Calculated properties

| compound | space group | case | theory | result |
|---|---|---|---|---|
| orthorhombic Zr5Co2Au2 | Cmce, No. 64 | - | r²SCAN | number of electrons in occupied 4d states per Zr atom 3.1; band center ε_4d − EF of occupied Zr states -2.09 eV; number of electrons in occupied 3d states per Co atom 7.9; band center ε_3d − EF of occupied Co states -2.00 eV; number of electrons in occupied 5d states per Au atom 9.5; band center ε_5d − EF of occupied Au states -5.41 eV |
| tetragonal ScNi9Al2 | P4/mmm, No. 123 | - | r²SCAN | density of states at the Fermi level 0.59 per eV per atom |
| tetragonal Y2Rh5SnB2 | P4/mbm, No. 127 | Mössbauer signal from 119Sn nuclei | r²SCAN | δ(Sn) relative to CaSnO3 or SnO2 1.37 mm/s; Sn quadrupole splitting -1.03 mm/s; principal EFG component Vzz at the Sn site 12.4 ×10²¹ V/m²; asymmetry parameter of the electric field gradient at Sn 0.00 |
| orthorhombic MgIr3 | Cmmm, No. 65 | - | r²SCAN | iridium 5d density of states at the Fermi energy per eV per iridium atom 0.88 |
| triclinic C11H14AuCl4NOS | P-1, No. 2 | - | r2SCAN+rVV10 | ⟨V_Bader⟩(Cl) 30.4 Å3 |
| hexagonal RbMo3S3 | P63/m, No. 176 | - | r²SCAN | number of electrons in occupied 4p states per Rb atom 6.0; band center ε_4p − EF of occupied Rb states -12.30 eV; number of electrons in occupied 4d states per Mo atom 5.1; band center ε_4d − EF of occupied Mo states -3.40 eV; number of electrons in occupied 3p states per S atom 4.7; band center ε_3p − EF of occupied S states -4.46 eV |
| rhombohedral LiCa3RuO6 | R-3c, No. 167 | - | r²SCAN | hole effective mass in the ab plane 4.8 mₑ; effective mass of holes in the c direction 8.7 mₑ |
| Rb3BAs2 | C2/c | - | r2SCAN+rVV10 | principal EFG component Vzz at the B site -2.59 ×10²¹ V/m²; asymmetry parameter of the electric field gradient at B 0.01; magnitude of e²qQ/h at the B site 2.54 MHz; highest B NQR frequency 1.27 MHz; principal EFG component Vzz at the As site -2.68 ×10²¹ V/m²; asymmetry parameter of the electric field gradient at As 0.31 |
| hexagonal La3IrGa3Sn2 | P-62m, No. 189 | - | r²SCAN | imaginary part of the interband dielectric function at 3 eV 19; imaginary part of the interband dielectric function at 5 eV 8.2 |
| rhombohedral CeCr3(BO3)4 | R32, No. 155 | - | r2SCAN+U | theoretical minimum direct energy gap 1.65 eV |
| CaIrO3-type NaNiF3 | - | - | HSE06 | theoretical minimum direct energy gap 6.35 eV |
| Ba2Zn3In5 | P-4m2 | - | r²SCAN | ⟨V_Bader⟩(Ba) 28.5 Å3; ⟨V_Bader⟩(Zn) 22.1 Å3; ⟨V_Bader⟩(In) 28.7 Å3 |